DFT results

Crystal  Symmetry  System  Functional  Remark  Result
Ba2GeO2Te2 (010)  P21/m  12.8 Å thick film  DFT (r2SCAN)  doubtful: it includes the strain energy of another functional's geometry  surface energy per unit area 0.2 J/m^2
BaMg2Si2  I4/mmm  K(Ba) defect, 1 in every 5 substituted  hybrid DFT (HSE06)  -  substitutional energy 1.5 eV
InGa3TeSe3  Cm  -  MACE-MPA-0+D3(BJ) (machine-learned potential)  without LO-TO splitting  maximum zone-center phonon frequency (no LO-TO splitting) 272 1/cm
TaRu2In  P4/mmm  Tl(In) defect, 1 in every 8 substituted  WC  -  computed HOMO-LUMO gap 0.000 eV
V5IrGa2  I4/mmm  -  DFT (r2SCAN)  -  volume per atom 14 A^3/atom
NaLi3O4  Cm  -  TASK  doubtful  hole effective mass (harmonic mean over directions) 2.702 m₀
BaSr2Ag12  Fmmm  -  DFT (r2SCAN)  -  DOS within ~0.4 eV of EF 0.324 states/eV per atom; energy relative to the composition-weighted average of SrAg4 and BaAg4 in their I4/mmm forms 4.613 meV per atom
In2GaP3  Pmn21  Si(Ga) defect, 1 in every 4 substituted  MS0  doubtful: it includes the strain energy of another functional's geometry  substitutional energy 1.4 eV
Pb4SSe3  C2/m  -  r²SCAN-L  doubtful  electron effective mass 0.16 m₀
Y4InSnC2  P-6m2  -  DFT-PBEsol  -  volume per atom 22 A^3/atom
BaGa (100)  I4/mmm  7.3 Å thick film  DFT (r2SCAN)  -  surface energy per unit area 0.6 J/m^2
Be3ZnCd2Se3Te3  P31m  -  TM  -  computed lowest direct band-gap energy E_dir 1.639 eV
Sc3CoGa3Ge2  P31m  -  DFT (LDA)  -  DOS within ~0.4 eV of EF 0.380 states/eV per atom
IrRh2Ni5  I4/mmm  Ir(Ni)⁰ defect (next to 2 Ir, 6 Ni and 4 Rh), 32-atom host supercell  DFT (r2SCAN)  -  average displacement of first-nearest-neighbor atoms away from the defect site 0.023 angstrom; maximum atomic displacement in the host lattice 0.039 angstrom
Ta5Nb4Ru  P4/mmm  -  PET-MAD-S 1.6 (machine-learned potential)  -  volume per atom 18 A^3/atom
HgTl  -  film, in (110) orientation,, thickness t ≈ 11 Å  WC  doubtful  DOS within ~0.2 eV of EF 0.471 states/eV per atom
BaMg2AgSi  I4mm  -  PET-OMat-S (machine-learned potential)  -  G_VRH 21.86 GPa; aggregate Young's modulus Y (VRH) 55.42 GPa; C11 73.27 GPa; C12 17.52 GPa; C13 29.63 GPa; C33 57.58 GPa
Mg5Zn3O8  F222  -  DFT (r2SCAN)  -  unit cell dimension a 5.975 angstrom; unit cell dimension b 8.469 angstrom; c-axis length 11.96 angstrom
Mn2FeNi  I-4m2  -  SevenNet-l3i5 (machine-learned potential)  doubtful: it relaxed to a cell whose proportions differ from the given one's by over 8%  bulk modulus 178 GPa
Cs2CuAuCl6  I4/mmm  -  DFT-PBEsol  -  strong-absorption onset (α = 10 μm⁻¹) 0.466 eV; refractive index n (λ = 589 nm) 1.243; refractive index n (λ = 193 nm) 2.173; k (193 nm) 0.381
Pd2AuBi  Fm-3m  Pb substituting for Bi, 1 in 8  DFT (r2SCAN)  -  DOS within ~0.4 eV of EF 0.317 states/eV per atom
NbCuAl2  P4/mmm  neutral Cu vacancy, 32-atom cell, from the pure elements  r²SCAN+SOC  doubtful: it includes the strain energy of another functional's geometry  ΔEf 1.7 eV
ZrTiN2 (001)  I41/amd  10.9 Å thick film  DFT (r2SCAN)  -  ⟨dNN⟩ 2.148 angstrom; film thickness measured between the outermost atomic centers 8.962 angstrom; minimum distance between any two atoms 2.007 angstrom
Pt2Te3  C2/m  Zn(Pt) defect (next to 6 Te), 1 in every 12 substituted  r²SCAN+D3(BJ)-ATM  doubtful: it includes the strain energy of another functional's geometry  substitutional energy 1.1 eV